Computed values

When an O atom (bonded to 1 In, 1 Ga and 1 Zn at 1.87 to 2.20 Å) in amorphous InGaZnO₄ with a low mass density of 4.75 g cm⁻³ (defect-free, quenched sample 7) is calculated with r2SCAN with semicore states (remark: such values missed their lab check; a learned potential made the glass), the NQCC C_Q for ¹⁷O is -2.92 MHz. When an O atom (bonded to 4 Zn at 1.95 to 2.05 Å) in a-In–Ga–Zn–O with cation ratio In:Ga:Zn = 1:1:4 (defect-free, quenched sample 3) is calculated with LAK on r2SCAN geometries (remark: such values missed their lab check; a learned potential made the glass), the NQCC C_Q for ¹⁷O is -1.92 MHz. We ran HSE06 on r2SCAN geometries on an O atom (bonded to 3 Ga at 1.87 to 1.91 Å) (the lower in coupling of 2 such) in amorphous Ga₂O₃ (defect-free, quenched sample 4) (remark: such values missed their lab check; a learned potential made the glass) and found that its NQCC C_Q for ¹⁷O is 5.25 MHz.